Mg3ScO3N (P4/nmm); DD-RSH-CAM; calculated band gap: 2.4 eV
NaCuS (Cmcm); HSE06; calculated band gap: 1.9 eV
Al3O3N (R-3m); HSE06; calculated band gap: 5.9 eV
MgTi4N5 (Immm); r²SCAN; calculated band gap: 0.0 eV
NaPtTl (F-43m); r²SCAN; calculated band gap: 0.0 eV
Zr3O4F4 (P-6); HSE06; calculated band gap: 5.3 eV
CuZn2AlS4 (I-4); HSE06; calculated band gap: 3.0 eV
Hg24Pb17Se11 (P4/mmm); r²SCAN; calculated band gap: 0.0 eV
InGa2AlSb4 (Pmn2_1); HSE06; calculated band gap: 0.8 eV
Li2TiCl6 (P-31m); HSE06; calculated band gap: 3.0 eV
Tm2GeI2 (R-3m); HSE06 (remark: 4f levels left out); calculated band gap: 0.5 eV
MgGa2 (P-62m); r²SCAN; calculated band gap: 0.0 eV